Calculated properties

formula; symmetry; case; method; remark; result
a-GaZnO (Ga:Zn = 5:1); -; "Zn atom (neighbours O at 1.93, 1.93, 2.06 and 2.15 Å; nearest metal Ga at 3.09 Å; 2.27 Å from the defect) at an O vacancy (charge +2; the missing O was bonded to 3 Ga and 1 Zn; nearest metals Zn at 2.3 Å, Ga at 2.4 Å, Ga at 2.5 Å, Ga at 2.6 Å and Ga at 3.2 Å)"; LAK ΔSCF on r2SCAN geometries; "not checked against measurements; a learned potential made the glass; includes a lasting rearrangement of the glass; without the cell's charged background, about 0.2 eV higher per unit of positive charge"; Zn 2p BE shift vs. mean Zn BE of the defect-free film 0.59 eV
a-In–Ga–Zn–O with cation ratio In:Ga:Zn = 4:1:1; -; O atom (bonded to 4 In at 2.08 to 2.47 Å), defect-free, quenched sample 7; HSE06 on r2SCAN geometries; "such values missed their lab check; a learned potential made the glass"; oxygen-17 quadrupolar coupling C_Q -2.64 MHz
dangling bond of C3≡Si• type near the SiO2/4H-SiC(1-100) interface; -; 0.2 Å into the 4H-SiC from interface 1, total charge 0, reaction: Si• + H2O → Si-OH + H; LC-ωPBE + transition-state theory with a kT/h prefactor; "one path at one site in one model; the products have a lower arrangement; not checked against measurements"; "log10(k_reverse [s⁻¹]) at 125 °C, incl. ZPE 0.5; log10(k_reverse [s⁻¹]) at 400 °C, incl. ZPE 5.8"
unsupported (101) thin film of I41/amd anatase TiO2 with a thickness of 6 metal-atom layers; -; 2×1 cell, bare, doped with 1 Zn for Ti and 1 O vacancy per 39 Å² cell, dopants in the second cation layer; r2SCAN+rVV10; "not checked against measurements; the k-mesh can miss a band edge"; "E_vac − E_VBM at the surface closest to the dopants 7.12 eV; E_vac − E_VBM at the far surface 7.45 eV; surface electron affinity on the side of the slab closer to the dopants 4.68 eV; surface electron affinity on the side of the slab furthest from the dopant atoms 5.01 eV; theoretical bandgap (counting any surface states) 2.44 eV"
HfSiO4; I41/amd; Al on Si's site next to a vacancy of O, charge 0, spin 1/2, about Cs symmetry, nucleus: Hf with 8 O at 2.11 to 2.28 Å, 3.63 Å from the atom with the most spin; PBEsol on HSE06 geometries; the isotropic part lacks core polarization; "¹⁷⁷Hf isotropic hyperfine parameter a_iso 25.6 MHz; axial part (A∥ − A_iso)/2 of the ¹⁷⁷Hf hyperfine tensor 1.57 MHz"
dinickel silicide; Pnma; Co2Si-type structure, axes b < a < c, in shear on (101) along [010], other stresses relaxed; r²SCAN; -; lowest Christoffel eigenvalue ρv² over all propagation directions at 17.5% shear strain 2.4 GPa
hydroxylated (-111) face of monoclinic-phase HfO2 with singly coordinated OH at 2.3 nm⁻² and bridging OH at 2.3 nm⁻²; -; "band of the bend of OH bonded to two Hf (the 2nd highest in wavenumber of 5 such; one mode per cell) at the reacting site before the step O-H* + RuCp2 → O-Ru(C5H5)* + CpH, 1.3 nm² cell"; rev-vdW-DF2; not checked against measurements; infrared intensity I_⊥ (per cell, field perpendicular to the surface plane) 30 km/mol
c-boron monoarsenide; -; Al interstitial, in the lowest form on its migration path; HSE; not checked against measurements; "charge-state +3 relaxation volume, Fermi level pinned to the valence band edge 16.5 Å3; V_rel (q = +3, E_F = CBM) 13.3 Å3"
MoCp(CO)2(NO) adsorbed on Mo(110) precovered with 4.6 O per nm²; -; 1.75 nm² cell; optB88-vdW//rev-vdW-DF2; "the same calculation in rev-vdW-DF2 missed its lab check on clean surfaces; an adsorbed state may be short-lived; it may split as it lands"; adsorption energy relative to that on the clean surface (positive = destabilized) 0.14 eV
zinc-blende InP; F-43m; C on P's site next to P on In's site, charge 0, spin 1/2, about Cs symmetry, nucleus: In with 1 C at 2.32 Å and 3 P at 2.58 to 2.61 Å, 5.98 Å from the atom with the most spin; PBEsol on HSE06 geometries; the isotropic part lacks core polarization; "¹¹⁵In isotropic hyperfine constant 314 MHz; ¹¹⁵In dipolar hyperfine coupling T (A∥ = A_iso + 2T) 7.32 MHz"
SiH3Cl* dissociation into SiH2Cl* and H* on Si-terminated Mo3Si(110) with 7.4 preadsorbed Br atoms per nm²; -; 1.35 nm² cell; rev-vdW-DF2; not checked against measurements; reaction energy at infinite separation of the adsorbed species 0.42 eV
amorphous In-Zn oxide (In:Zn = 5:1); -; O atom (bonded to 4 In at 2.11 to 2.49 Å) (the lower in coupling of 2 such), defect-free, quenched sample 5; r²SCAN; "such values missed their lab check; a learned potential made the glass; the sign means little, as η is near 1"; "oxygen-17 quadrupolar coupling C_Q -2.69 MHz; asymmetry η_Q of the quadrupole coupling tensor 0.94"
monoclinic zirconium(IV) oxide; P21/c; pair made of F incorporated on the O sublattice and Y incorporated on the Zr sublattice, charge +1, spin 1/2, on the O site with 3 Zr at a mean 2.09 Å, about C1 symmetry, nucleus: O with 2 Zr at 2.16 to 2.18 Å and 1 Y at 2.40 Å, with the most spin; r2SCAN on HSE06 geometries; -; "¹⁷O quadrupole coupling constant -12.1 MHz; atomic spin population (Voronoi partitioning) 0.680 electrons"
a-In–Ga–Zn–O with cation ratio In:Ga:Zn = 3:2:1; -; "O atom (bonded to 1 In, 1 Ga and 1 Zn; 2.61 Å from the defect) at interstitial H (charge -1; as H on metal; nearest metals In at 1.8 Å, In at 2.2 Å, Zn at 2.8 Å, In at 3.2 Å and Ga at 3.4 Å)"; r²SCAN; "not checked against measurements; a learned potential made the glass; usually not the lowest form at this charge; without the cell's charged background, about 0.2 eV higher per unit of positive charge; with the core hole its sign may differ"; "initial-state O 1s core-level binding energy shift relative to the O average in the defect-free film -0.56 eV; initial-state O 1s core-level binding energy shift relative to the same atom in the defect-free structure 0.02 eV"
a-GaZnO (Ga:Zn = 2:1); -; "Zn atom (bonded to 4 O; 3.96 Å from the defect) at an O vacancy (charge +2; the missing O was bonded to 2 Ga and 1 Zn; nearest metals Zn at 2.2 Å, Ga at 2.7 Å, Ga at 3.3 Å, Ga at 3.5 Å and Zn at 3.5 Å)"; r²SCAN; "such values missed their lab check; a learned potential made the glass; the sign means little, as η is near 1"; "⁶⁷Zn quadrupolar coupling constant C_Q 29.3 MHz; asymmetry η_Q of the quadrupole coupling tensor 0.94"
zinc blende ZnSe; -; C incorporated on the Se sublattice, charge -2, no free-carrier scattering; HSE06 (partly with r2SCAN force constants) + T-matrix and Boltzmann transport; "the same calculation in r2SCAN missed its lab check on dopants that give free carriers; the defect's scattering is probably a little low"; "critical defect concentration for a 10% drop in κ_L at 300 K 2.6e+19 per cm³; critical defect concentration for a 50% drop in κ_L at 300 K 5e+20 per cm³"
In3AlAs4; P-43m; Nb on In's site, an ordered alloy; DD-RSH-CAM; -; "d_min(Nb–As), q = +2 2.48 Å; displacement of Nb from the lattice site in charge state +2 0.02 Å; d_min(Nb–As), q = +1 2.52 Å; displacement of Nb from the lattice site in charge state +1 0.02 Å"
a-In–Ga–Zn–O with cation ratio In:Ga:Zn = 1:2:1; -; O atom (bonded to 1 In, 1 Ga and 1 Zn at 1.82 to 2.14 Å), defect-free, quenched sample 5; r²SCAN; "such values missed their lab check; a learned potential made the glass"; "oxygen-17 quadrupolar coupling C_Q 4.75 MHz; asymmetry η_Q of the quadrupole coupling tensor 0.73"
gaseous FeCpEt(CO); -; name: carbonyl(cyclopentadienyl)(ethyl)iron; G0W0@ωB97X-D3(BJ)//ωB97X-D3(BJ); "not checked against measurements; a ground state's spin is unsure"; "binding energy of occupied level 13, counted from the highest, with levels of like energy grouped 15.0 eV; binding energy of occupied level 14, counted from the highest, with levels of like energy grouped 15.3 eV; binding energy of occupied level 15, counted from the highest, with levels of like energy grouped 15.7 eV; binding energy of occupied level 16, counted from the highest, with levels of like energy grouped 17.8 eV; binding energy of occupied level 17, counted from the highest, with levels of like energy grouped 18.1 eV; binding energy of occupied level 18, counted from the highest, with levels of like energy grouped 18.2 eV"
thermal ALD of Ti5Si3 on Si/Ti-terminated Ti5Si3(0001) from Ti(N(CH3)2)4, then Si2Cl6, then H2; -; doses: 10 Pa for 2 s then 100 Pa for 10 s then 100 Pa for 10 s, with 5 s purges; a mean-field microkinetic model on rev-vdW-DF2 (worse than guessing on published processes); "this model missed its lab check; the model has no sink for the precursor's carbon, so any that stays limits growth; some by-products' volatility is assumed; no growth of Ti5Si3, with solid TiC favoured; that may be false, as this functional puts deposition too far uphill"; "net Si loading per cycle at T = 100 °C 0.00 atoms/nm²; net Ti loading per cycle at T = 100 °C 0.00 atoms/nm²"
C-type yttrium sesquioxide; -; Ca incorporated on the Y sublattice, charge 0, spin 1/2, on the Y site with 6 O at a mean 2.28 Å, about C1 symmetry, nucleus: O with 4 Y at 2.25 to 2.33 Å, 2.84 Å from the atom with the most spin; DD-PBE0 on HSE06 geometries; "a lower, rearranged state exists; the sign means little, as η is near 1"; ¹⁷O quadrupole coupling constant 0.81 MHz
tetragonal (P42/nmc) Hf0.25Zr0.75O2 with Y on 6.25% of the cation sites and compensating vacancies on 1.56% of the O sites; -; stress-free, one quasi-random Zr23Hf7Y2O63 cell; r2SCAN+rVV10; -; "average AIM (Bader) charge of Y 2.26 e; average AIM (Bader) charge of Zr 2.70 e; average AIM (Bader) charge of Hf 2.74 e; average AIM (Bader) charge of O -1.36 e"
gaseous BMe3(PMe3); -; name: trimethyl(trimethylphosphine)boron; binary-encounter-Bethe (BEB) theory on Hartree-Fock orbitals with an ωB97M-V threshold; not checked against measurements; "electron-impact TICS at 70 eV 23.3 Å²; electron-impact TICS at 100 eV 22.5 Å²; electron-impact TICS at 200 eV 17.5 Å²; electron-impact TICS at 500 eV 10.1 Å²; electron-impact TICS at 1000 eV 6.07 Å²"
a-GaZnO (Ga:Zn = 1:5); -; "O atom (bonded to 1 Ga and 2 Zn; 3.09 Å from the defect) at an O vacancy (charge 0; the missing O was bonded to 1 Ga and 3 Zn; nearest metals Zn at 1.4 Å, Zn at 1.8 Å, Zn at 1.9 Å, Ga at 3.0 Å and Zn at 3.4 Å)"; LAK on r2SCAN geometries; "such values missed their lab check; a learned potential made the glass; includes a lasting rearrangement of the glass"; oxygen-17 quadrupolar coupling C_Q -4.22 MHz
CH3CC_ad on the RhAl(110) facet terminated by both Al and Rh in the presence of 15.8 preadsorbed aluminum atoms per nm²; -; 1.01 nm² cell; rev-vdW-DF2; the surface itself rearranges; "ΔΦ (after minus before adsorption) -0.12 eV; highest unscaled harmonic adsorbate frequency ω_max 2987 cm^-1"
Mo3Al; Pm-3n; Cr3Si-type structure, in tension along [100], other stresses relaxed; r²SCAN; -; "stiffness of the softest long-wavelength acoustic mode at a tensile strain of 12.5% 63.7 GPa; stiffness of the softest long-wavelength acoustic mode at a tensile strain of 17.5% 45.1 GPa"
a-In–Ga–Zn–O with cation ratio In:Ga:Zn = 1:1:2; -; "O atom (bonded to 3 In and 1 Zn; 3.77 Å from the defect) at interstitial H (charge -1; as a hydroxyl; nearest metals Zn at 2.5 Å, Zn at 2.6 Å, Zn at 2.6 Å, Zn at 2.6 Å and In at 2.7 Å)"; r²SCAN; "not checked against measurements; a learned potential made the glass; it may ionize in a larger cell; metals trap two of the electrons, and in HSE06 such forms are almost never as stable as charge +1; includes a lasting rearrangement of the glass; without the cell's charged background, about 0.2 eV higher per unit of positive charge; with the core hole its sign may differ"; "initial-state O 1s core-level binding energy shift relative to the O average in the defect-free film -0.34 eV; initial-state O 1s core-level binding energy shift relative to the same atom in the defect-free structure -0.22 eV"
hexagonal La2O3; P-3m1; Sb on La's site, charge -1, spin 1/2, about Cs symmetry, nucleus: La with 7 O at 2.36 to 2.79 Å, 3.48 Å from the atom with the most spin, mean of 2 alike; r2SCAN on HSE06 geometries; this charge is never the stable one; atomic spin population (Voronoi partitioning) 0.039 electrons
a-In–Ga–Zn–O with cation ratio In:Ga:Zn = 5:1:6; -; mean spectrum of 8 random O atoms, defect-free, quenched sample 5, 1 eV broadening, energy scale calibrated to ZnO's measured peak; r2SCAN with a full core hole; "such values missed their lab check; a learned potential made the glass"; "O K-edge onset energy (σ = 0.25 Mb) 531.51 eV; O K-edge XAS intensity-weighted average energy (IWAE, 528–548 eV) 538.42 eV; E_peak (O K-edge XAS, peak 1 of 2) 533.9 eV; energy position of oxygen K-edge XANES peak 2 of 2 537.9 eV"
OsAl; Pm-3m; Si diffusion by exchange with a vacancy, starting from Si on Os's site and a vacancy of Os, whose lowest pair has Si moved to Al's site; PBEsol on r2SCAN geometries; "not checked against measurements; an upper bound; activation energies built on it missed their lab check"; "activation energy for migration in three dimensions 2.62 eV; maximum saddle-point energy of the dopant-moving jumps, with the lowest dopant–vacancy pair as zero 1.65 eV"
polar o-HfO2 with 6.25% of the cations replaced by Y and 1.56% of the O sites left vacant as compensation; -; clamped to the polar phase's (111) plane at -3% biaxial strain, in its own lowest orientation, one quasi-random Hf30Y2O63 cell; r2SCAN+rVV10; -; "ECN(Y) 6.8; mean Y bond length 2.257 Å; ECN(Hf) 6.6; mean Hf bond length 2.107 Å; ECN(O) 3.4; mean O bond length 2.112 Å"
gas-phase ligand-exchange reaction RhH2Cl + BH3 → RhH3 + BH2Cl; -; -; CCSD(T)//ωB97X-D3(BJ); not checked against measurements; Δ_rH(298 K) -65.9 kJ/mol